| formula | space group | system | method | remark | result |
|---|---|---|---|---|---|
| Cs$_2$PbF$_6$ | P$\bar{3}$m1 | - | DFT-HSE06 | - | electron band mass 0.96 m_0 |
| Cs2SrCaI2Br4 | I4/mmm | - | DFT-PBEsol | - | minimum optical phonon frequency ω$_{min}$ at the Γ point (imaginary modes negative) -31.78 cm^-1 |
| ScZnNiIn | F$\bar{4}$3m | - | optPBE-vdW | - | V/N 16.8 Å³ per atom |
| La$_2$Ni$_2$AsP | P$\bar{6}$m2 | - | DFT-r2SCAN | - | V/N 19.9 Å³ per atom |
| ZnSnO$_3$ (zinc metastannate) | Amm2 | - | MACE-MPA-0 (machine-learned potential) | without LO-TO splitting | ω$_{max}$(Γ) 667 cm^-1 |
| Li$_2$HfBr$_6$ | P$\bar{3}$1m | - | DD-r2SCANH | - | theoretical electronic band gap 5.80 eV |
| Sc$_2$CoIn | P4/mmm | (100) in-plane biaxial strain of -1.5%, no out-of-plane cell relaxation | DFT-r2SCAN | without LO-TO splitting | ω$_{max}$(Γ) 276 cm^-1 |
| Ca$_2$CdSe$_3$ | Immm | - | DFT-HSE06 | - | theoretical direct band gap 1.146 eV |